First-principles data

otherwise H-saturated Si(001)(2×1), reaction CH3* + H* → CH4(g) (recombinative desorption) at neighbouring atoms of two dimers in one row (Ge-CH3 and Ge-H), 2.36 nm² cell by transition-state theory on HSE06-D3(BJ)//r2SCAN+rVV10 with a CCSD(T) cluster correction (remark: r2SCAN+rVV10 missed its lab check on barriers; a state with two lone dangling bonds may have a lower, spin-polarized form) → log10 k (s⁻¹) for barrier crossing from the initial state of the path, 400 °C -7.7, log10 k (s⁻¹) for barrier crossing from the initial state of the path, 600 °C -2.9, log10 k (s⁻¹) for barrier crossing from the initial state of the path, 800 °C 0.1, log10 k (s⁻¹) for barrier crossing from the initial state of the path, 1000 °C 2.2
Si(100)-(2×1), with one H on each dimer atom, reaction Si-H* + GaEt3 → Si-GaEt2* + C2H6 (ligand exchange on a hydrogen-ended surface), 1.18 nm² cell by transition-state theory on rev-vdW-DF2//r2SCAN+rVV10 (remark: not checked against measurements) → log_10 k(100 °C) for barrier crossing by the adsorbed reactant (k in s⁻¹) 0.9, log_10 k(200 °C) for barrier crossing by the adsorbed reactant (k in s⁻¹) 3.4, log_10 k(300 °C) for barrier crossing by the adsorbed reactant (k in s⁻¹) 5.0, log_10 k(400 °C) for barrier crossing by the adsorbed reactant (k in s⁻¹) 6.2
unmodified α-MoO3(010) surface, ligand transfer O* + Htfac → O-H* + tfac* (tfac = trifluoroacetylacetonate), which hands tfac to a top Mo atom (originally bonded to 6 O), 1.29 nm² cell by transition-state theory on HSE06-D3(BJ)//r2SCAN+rVV10 (remark: not checked against measurements; a lower path may exist; the slab may be too thin) → base-10 logarithm of the forward rate constant in s⁻¹ at 150 °C, with the adsorbed state as the initial state -5.1, base-10 logarithm of the forward rate constant in s⁻¹ at 250 °C, with the adsorbed state as the initial state -1.8, base-10 logarithm of the forward rate constant in s⁻¹ at 350 °C, with the adsorbed state as the initial state 0.4
amorphous SiO2 with an areal OH density of 4.1 groups/nm², reaction O-H* + (O)2InMe* → (O)3In* + CH4 (later ligand exchange; following O-H* + InMe3 → O-InMe2* + CH4 and then O-H* + O-InMe2* → (O)2InMe* + CH4; the grafted In is bonded to two O of the surface), 1.45 nm² cell by transition-state theory on ωB97M-V//r2SCAN+rVV10 (remark: r2SCAN+rVV10 missed its lab check on barriers; may be largely strain; one patch of a glass that a learned potential made) → log10 k (s⁻¹) for barrier crossing from the initial state of the path, 100 °C -6.9, log10 k (s⁻¹) for barrier crossing from the initial state of the path, 200 °C -2.8, log10 k (s⁻¹) for barrier crossing from the initial state of the path, 300 °C -0.2, log10 k (s⁻¹) for barrier crossing from the initial state of the path, 400 °C 1.7